Crystal  Symmetry  System  Method  Remark  Result
Hg1 Pb2 Se2 Sn1 Te2  P2/m  -  HSE06  doubtful: it includes the strain energy of another functional's geometry  energy of mixing from Pb2HgSnTe4 and Pb2HgSnSe4 in the P2/m structure 3.281 meV/atom
Rb2Li2SeTe  P4mm  -  r²SCAN  -  volume 29.6 Å³/atom
Co1 H2 O2  P-3m1  two-dimensional crystal, 2 ML  r²SCAN  -  density of states within about 0.2 eV of the Fermi level 1.003 states/eV per atom; spin polarisation near the Fermi level -100 %; largest spin moment on one atom 2.707 μB
VNbO4  Pmma  -  optB88-vdW  -  largest spin moment on one atom 1.597 μB